Crystal & Symmetry & Functional & Result \\
\hline
RaNiS2 & Cmcm & r2SCAN+rVV10 & lowest directional κ_L at 300 K (r2SCAN+vdW) 2.55 W/m·K; average relative linewidth ⟨Γ/ω⟩ at 300 K from the r2SCAN phonon Boltzmann equation 2.0 %; κ_lat anisotropy (most conductive over least conductive direction) at T = 300 K in r2SCAN with a dispersion correction 1.4; cutoff MFP giving half of the total lattice thermal conductivity at 300 K by the BTE with the r2SCAN meta-GGA 22.9 nm; κ_L (avg., isotopically pure, 300 K, r2SCAN-BTE) 2.96 W/m·K; phonon thermal conductivity κ_ph in the direction where it is highest, from the Boltzmann equation with r2SCAN at 300 K 3.57 W/m·K \\
La2S3 & Pnma & r2SCAN+rVV10 & lowest directional κ_L at 300 K (r2SCAN+vdW) 2.01 W/m·K; proportion of κ_L due to wave-like phonon tunnelling at 300 K (Boltzmann equation, r2SCAN) 7 %; average frequency-normalised phonon broadening at 300 K from r2SCAN including dispersion interactions 1.8 %; κ_lat anisotropy (most conductive over least conductive direction) at T = 300 K in r2SCAN with a dispersion correction 1.9; cutoff MFP giving half of the total lattice thermal conductivity at 300 K by the BTE with the r2SCAN meta-GGA 21.2 nm; κ_L (avg., isotopically pure, 300 K, r2SCAN-BTE) 2.82 W/m·K \\